r²SCANh gives RbMg2Se2Br (Imm2) a volume per atom of 30.5 Å³ per atom.
r2SCAN gives Ag2MnGaTe4 (Pmn2_1) a volume per atom of 30.8 Å³ per atom.
r2SCAN gives NbCoBe4 (P6/mmm) a volume per atom of 10.0 Å³ per atom.
r²SCAN+rVV10 gives CuAlCl4 (P-42c) a volumetric mass density of 2.75 g/cm3, an E_compound − E_competing phases of 7 meV atom⁻¹ and an E_coh per atom of 3.63 eV atom⁻¹.